First-principles data

| compound | symmetry | system | functional | remark | result |
|---|---|---|---|---|---|
| amorphous InGaZnO4 (cooled at 3 K/ps) | - | O atom (neighbours Ga at 1.85 Å (which has 4 O), In at 2.12 Å (6 O), Zn at 2.13 Å (4 O), In at 2.52 Å (6 O)), defect-free, quenched sample 8, 1 eV broadening, energy scale calibrated to ZnO's measured peak | r2SCAN with a full core hole | such values missed their lab check; a learned potential made the glass | onset of the O K-edge absorption (where the cross-section reaches 0.25 Mb) 531.74 eV; centroid of the O K-edge absorption (over 528 to 548 eV) 538.34 eV; peak energy of the O K-edge absorption (1st of 3 peaks) 533.5 eV; peak energy of the O K-edge absorption (2nd of 3 peaks) 537.3 eV; peak energy of the O K-edge absorption (3rd of 3 peaks) 538.7 eV |
| vitreous Zn2SiO4 | - | reaction Si-O + NH3 → Si-NH2 + H-O of one molecule with one Si-O bond, at one 1.63 Å bond picked for a low transition state, with the attacked Si bonded to 4 O, and the leaving O to 1 Si and 2 Zn at angles of 112° and 141° to the bond | r2SCAN on r2SCAN+rVV10 geometries | barely checked against measurements; a learned potential made the glass; other bonds change too; probably about 0.2 eV too low, to judge by coupled cluster on molecules; the search is unsure in glasses with a metal; includes the molecule's move from another atom, where it may react more easily; the attacked bond doesn't fully break | activation barrier (from the molecule's lowest state beside the bond) 1.47 eV |
| tungsten silicide (WSi2) | I4/mmm | Rh_W center, rich limits set by the pure elements or spontaneous vacancies, ignoring other compounds | optB86b-vdW on r2SCAN geometries | not checked against measurements; may not be converged with the cell's size | solution energy (W-rich, Rh from bulk Rh) 0.80 eV; solution energy (Si-rich, Rh from bulk Rh) -0.12 eV |
| amorphous indium gallium zinc oxide with an atomic ratio of In:Ga:Zn = 2:1:3 | - | O atom (neighbours Zn at 2.10 Å (which has 5 O), In at 2.20 Å (5 O), In at 2.27 Å (5 O), In at 2.33 Å (6 O); 2.66 Å from the defect) at an O vacancy (charge +2; the missing O was bonded to 2 In and 2 Zn; nearest metals Zn at 2.5 Å, Zn at 2.5 Å, In at 2.5 Å, In at 3.0 Å and Zn at 3.1 Å) | r2SCAN with half a core hole | such values missed their lab check; a learned potential made the glass | shift of the onset of the O K-edge absorption (relative to the same atom without the defect) -0.63 eV; shift of the centroid of the O K-edge absorption (relative to the same atom without the defect) -0.64 eV |
| unpassivated germanium (100) in the p(2×2) tilted-dimer structure | - | N atom (in C4H13N2Si; bonded to 2 C and Si) of the adsorbed product of the step SiH(NMe2)3 → SiH(NMe2)2* + NMe2*, coverage 0.78 per nm² | r2SCAN ΔSCF on r2SCAN+rVV10 geometries | not checked against measurements; the product may have lower forms | core-level N 1s binding-energy shift (relative to N bonded to 2 C and Si in gaseous SiH(NMe2)3) 0.24 eV; initial-state part of the N 1s shift (relative to N bonded to 2 C and Si in gaseous SiH(NMe2)3) 1.81 eV; final-state (screening) part of the N 1s shift (relative to N bonded to 2 C and Si in gaseous SiH(NMe2)3) -1.57 eV |
| H3PO4-assisted hydrolysis of the Ge–Ge bond in the germanium cluster model GeH2(OH)-GeH3 in aqueous solution | - | 3 further explicit waters, etchant at 1 mol/L, direct path with no adduct | PBE0-D3(BJ)/SMD//B3LYP-D4 | this method missed its lab check; the change with temperature is unreliable; ωB97M-V's barriers for Ge and SiGe are far above those from measured etch rates | log10 of the Eyring rate per bond in s⁻¹ (80 °C, 1 mol/L of etchant) -10.8; log10 of the Eyring rate per bond in s⁻¹ (160 °C, 1 mol/L of etchant) -8.2 |
| a-In-Ga-O (cation ratio In:Ga = 1:2) | - | O atom (bonded to 2 In and 1 Ga at 1.79 to 2.17 Å) (the lower in coupling of 2 such), defect-free, quenched sample 3 | r2SCAN with semicore states | such values missed their lab check; a learned potential made the glass | quadrupole coupling C_Q of ¹⁷O -3.69 MHz |
| a shorted capacitor of tetragonal (P4mm) PbZr0.5Ti0.5O3 (001) between SrO-ended SrVO3(001) electrodes | - | 17 cation planes thick, ending in (Zr,Ti)O2, ordered alloy, cubic perovskite SrVO3 strained to fit the film, abrupt single-domain model | r2SCAN+rVV10 | not checked against measurements; carriers spilled into the film in r2SCAN+rVV10, so barriers and fields reflect a pinned band edge, not the interface | out-of-plane polarization in the film's middle as a share of the bulk's 81 % |